the gas-phase reaction GaMe2(NiPr2) → GaHMe2 + iPrN=CMe2
functional: transition-state theory on ωB97M-V//PBE0-D3(BJ)
remark: not checked against measurements
log10 of the first-order rate coefficient at the high-pressure limit, in s⁻¹, at 200 °C: -2.5
log10 of the first-order rate coefficient at the high-pressure limit, in s⁻¹, at 300 °C: 0.2
log10 of the first-order rate coefficient at the high-pressure limit, in s⁻¹, at 400 °C: 2.2

beta-gallia, N_i center, charge +2, spin 1/2, about C1 symmetry, nucleus: Ga with 6 O at 1.90 to 2.05 Å, 2.77 Å from the atom with the most spin
functional: r²SCAN on HSE06 geometries
CQ(⁶⁹Ga): 7.43 MHz
Voronoi atomic spin population ρ: 0.015 electrons

borosilicate glass with an atomic ratio B:Si = 4:15 (modeled as Si30B8O72), reaction B-O + H2O → B-OH + H-O of one molecule with one B-O bond, local environment of one typical 1.36 Å bond: 3 O around the attacked B, 1 B and 1 Si around the departing O, with a 150° bond angle at the latter
functional: transition-state theory on r²SCAN+rVV10
remark: not checked against measurements; the glass is a bond-switching model; may be several orders of magnitude too high; no tunnelling or back reaction
log10 of the reaction rate constant k in s⁻¹ at 25 °C, starting from the molecular precursor state beside the bond: -4.3
log₁₀ of the pseudo-first-order rate constant per bond in s⁻¹, in equilibrium with gas at 1 bar and 25 °C: -4.6

rhombohedral lanthanum aluminum oxide, V_Al center, charge -3, atom: Al with 6 O at 1.81 to 1.92 Å, 3.8 Å from the defect
functional: DFT (r2SCAN)
QTAIM atomic charge of Al in the ground state: 2.51 e
change in Al Bader charge relative to the perfect crystal: -0.01 e

Σ17 (410)/[001] symmetrical tilt boundary in FCC Al
functional: DFT (r2SCAN)
remark: not checked against measurements
work of separation per unit area: 1.64 J m⁻²

InBr2(CO) + Br channel of gas-phase InBr3(CO) dissociation
functional: B2GP-PLYP-D3(BJ)//ωB97X-D3(BJ)
remark: not checked against measurements
ΔE_diss(0 K): 3.26 eV

Pd_5 on clean Ta-terminated θ-TaN(0001), lowest-energy isomer identified, without surface reaction
functional: DFT-PBEsol
remark: the same calculation in r2SCAN+rVV10 missed its lab check; a larger cell may hold a lower, longer shape
binding energy per atom relative to isolated adatoms (positive = bound): 0.05 eV
E_detach (one atom to an isolated adatom): 0.07 eV
E_f/atom, referenced to the bulk metal: -1.02 eV
Eb = (E_slab + n E_atom − E_cluster/slab)/n: 5.47 eV
energy required to break up into separate 3- and 2-atom clusters on the surface: 0.14 eV

wurtzite AlN with In on 16.7% of the cation sites, (0001) film at -3% biaxial strain, one quasi-random Al40In8N48 cell, single domain
functional: r²SCAN+rVV10
remark: not checked against measurements
piezoelectric coefficient e33: 0.91 C m⁻²
piezoelectric coefficient e31: -0.77 C m⁻²
piezoelectric coefficient e15: -0.56 C m⁻²
piezoelectric modulus e31,f of a laterally clamped film: -1.01 C m⁻²

gas-phase dissociative ionization e⁻ + Nb(NtBu)Cl3 → Nb(NtBu)Cl2⁺ + Cl + 2 e⁻
functional: B2GP-PLYP-D3(BJ)//ωB97X-D3(BJ)
remark: not checked against measurements
thermodynamic energy threshold E_thr at 0 K: 12.12 eV

ScRhSi2 [Pnma], r2SCAN structure, axes b < a < c
functional: LAK + Boltzmann transport with a constant relaxation time
remark: the same calculation in r2SCAN missed its lab check on Hall coefficients for a constant mean free path; may not be converged; so anisotropic that a polycrystal's value can lie far from the mean
ordinary Hall effect (OHE) coefficient in a weak a-axis magnetic field at 295 K (negative for electrons): -0.578 ×10⁻¹⁰ m³/C
ordinary Hall effect (OHE) coefficient in a weak b-axis magnetic field at 295 K (negative for electrons): -4.00 ×10⁻¹⁰ m³/C
low-field ordinary Hall coefficient RH at 295 K for B ∥ c: 15.0 ×10⁻¹⁰ m³/C
directionally averaged low-field Hall coefficient R0 at T = 295 K: 3.46 ×10⁻¹⁰ m³/C

isolated Hf⁰–W⁰ atom pair, lowest electronic state found, relative to the separated-atom limit
functional: scalar-relativistic ωB97M-V
remark: not checked against measurements; lacks spin-orbit coupling, which matters here
V(r = 1.1 Å): 153.2 eV
V(r = 1.2 Å): 92.14 eV
V(r = 1.3 Å): 55.05 eV
V(r = 1.4 Å): 32.27 eV
V(r = 1.5 Å): 18.38 eV
V(r = 1.6 Å): 10.13 eV

loss of fluorine from Al(N(CH3)2)3F* to form Al(N(CH3)2)3* and F* on aluminum-terminated Al3Ta(110)
functional: r²SCAN+rVV10//rev-vdW-DF2
remark: this method puts whole depositions too far uphill
energy change of the surface reaction, each species adsorbed on its own: -0.12 eV